Computed values

r²SCAN, of the electrons alone, at long wavelengths gives HoCuSnCl6 in P3 a refractive index of 1.831 and a double refraction of 0.269.
hybrid DFT (HSE06) predicts that HgLiB$_3$O$_6$ in P$\bar{1}$, no. 2 has a cell volume per atom of 14 Å3/atom.
Boltzmann equation in PET-MAD, on a structure that the potential relaxed and DFT didn't gives LaTlS$_4$ in P4/n, no. 85 (temperature: 300) a MLIP-BTE fraction of phonon thermal conductivity arising from intermode tunneling at 300 K of 14 %, a four-phonon scattering fraction for heat-carrying phonons at 300 K (BTE, MLIP) of 18 % and a κ-weighted median phonon MFP (MLIP, BTE, 300 K) of 5.8 nm.
r²SCAN+rVV10 predicts that Ba3B2Se6 in C2/c has a magnetic moment of 0.0 μ_B/atom.
DFT (r2SCAN) predicts that Sr$_3$O$_5$ in C2/m, no. 12 has a cell volume per atom of 15 Å3/atom.
DFT (r2SCAN) gives VLi$_3$O$_4$ in I$\bar{4}$2m, no. 121 a magnetic moment of 0.0 μ_B/atom.
r²SCAN+rVV10 gives PdRh$_3$Ba$_2$ in R$\bar{3}$m, no. 166 (remark: the magnetic order is undecided) a largest atomic magnetic moment of 0.37 μB, a μ$_{0M}$ of 0.10 T, a magnitude of the spin polarization at the Fermi level of 15 % and a ferromagnetic stabilization energy relative to the lowest competing magnetic order of 3 meV per magnetic atom.
DFT (r2SCAN) gives YbGa2 in P63/mmc a magnetic moment of 0.0 μ_B/atom.
DFT (r2SCAN) gives AlBaH$_4$Br in R3m, no. 160 a ρ of 2.96 g/cm^3, a ΔE vs. competing phases of 89 meV per atom and an energy of cohesion of 3.03 eV atom⁻¹.
DFT (r2SCAN) predicts that YMg2S3 in C2/m has a width of the hyperbolic energy window of 0.00 eV, a chroma in the L*a*b* color space of 6, a lightness index L* of 42, a CIELAB red–green component of 4, a yellowness (b*) of 5 and a minimum plasma energy over polarizations of 2.56 eV.
DFT (r2SCAN) gives K$_3$Bi$_2$As$_3$O$_{12}$ in C2/c, no. 15 a ΔE$_f$ of -1.7 eV atom⁻¹.
r²SCAN+rVV10 gives BeLiKF$_4$ in R3, no. 146 a lowest Γ-point optical vibrational wavenumber of 43 cm-1 and a frequency of the highest optical mode at the Γ point (LO–TO splitting included) of 919 cm-1.
r²SCAN+rVV10, from the optical spectrum gives Na$_{2}$ScH$_{4}$ (sodium scandium hydride) in R$\bar{3}$m a plasma frequency of the Drude term of 3.03 eV.
r²SCAN+rVV10 predicts that BiCsSe$_2$ in P2$_1$/c, no. 14 has a ρ of 5.69 g/cm^3, a ΔE vs. competing phases of 40 meV per atom and an energy of cohesion of 3.07 eV atom⁻¹.
DFT (r2SCAN) gives BiCuSr in P6$_3$/mmc, no. 194 a cell volume per atom of 28 Å3/atom.
hybrid DFT (HSE06) gives GeBr·H2O in Cm a calculated E$_{gap}$ of 0.7 eV.